| Compound | Symmetry | System | Method | Result |
|---|---|---|---|---|
| scandium sesquiselenide (Sc2Se3) | Immm | +0.5% [010] uniaxial strain | PET-OMat-S (machine-learned potential) | softest optical mode frequency at q = 0 (negative if unstable) 57.51 cm-1 |
| Sr2HfO4 | Pbam | - | PET-OMat-S (machine-learned potential) | softest optical mode frequency at q = 0 (negative if unstable) 51.71 cm-1 |
| InGa4Sb5 | R3m | +2.4% biaxial strain in the (0001) plane | DFT-PBEsol | softest optical mode frequency at q = 0 (negative if unstable) 28.65 cm-1 |
| Ir2Cd3 | P-3m1 | - | DFT-PBEsol | softest optical mode frequency at q = 0 (negative if unstable) 77.42 cm-1 |
| SrIrRhB2 | I-4m2 | - | DFT (r2SCAN) | softest optical mode frequency at q = 0 (negative if unstable) 96.39 cm-1 |
| SiGe | P-6m2 | +2.4% shear strain between [0001] and [11-20] | hybrid DFT (HSE06) | softest optical mode frequency at q = 0 (negative if unstable) 67.11 cm-1 |
| HfTiO | P3m1 | in the unit cell of HfZrO | hybrid DFT (HSE06) | softest optical mode frequency at q = 0 (negative if unstable) 111.4 cm-1 |
| Mg2Sn2P3As | C2 | under biaxial strain of +0.75% in the (001) plane | HISS | softest optical mode frequency at q = 0 (negative if unstable) 90.38 cm-1 |
| Na3ReO4 | I-42m | - | r²SCAN+D3(BJ) | softest optical mode frequency at q = 0 (negative if unstable) 118.3 cm-1; average electronic part of the relative permittivity 3.189; mean long-wavelength refractive index 1.786; Δn (ne − no) -0.098 |
| CaCo2O6 | P-31m | +2.25% [11-20] uniaxial strain | DFT-PBEsol | softest optical mode frequency at q = 0 (negative if unstable) 175.0 cm-1 |
| BeZn2S3 | P3m1 | - | SevenNet-l3i5 (machine-learned potential) | softest optical mode frequency at q = 0 (negative if unstable) 68.53 cm-1 |
| MgGeSnS3 | P3m1 | - | DFT-PBEsol | softest optical mode frequency at q = 0 (negative if unstable) 53.51 cm-1 |
| Fe3As2 | P-3m1 | on the lattice of Ru3As2 | SevenNet-0 (machine-learned potential) | softest optical mode frequency at q = 0 (negative if unstable) -41.82 cm-1 |
| Sr4S3O | C2/m | - | DFT-PBEsol | softest optical mode frequency at q = 0 (negative if unstable) 20.38 cm-1; average electronic part of the relative permittivity 4.846; mean long-wavelength refractive index 2.201 |
| RbKBaSrBr6 | R3 | - | DFT (r2SCAN) | softest optical mode frequency at q = 0 (negative if unstable) 40.34 cm-1; average electronic part of the relative permittivity 2.566; mean long-wavelength refractive index 1.602; Δn (ne − no) -0.008 |
| ZnHfO3 | R-3 | - | r²SCAN+D3(BJ) | softest optical mode frequency at q = 0 (negative if unstable) 112.7 cm-1; average electronic part of the relative permittivity 4.331; mean long-wavelength refractive index 2.081; Δn (ne − no) -0.122 |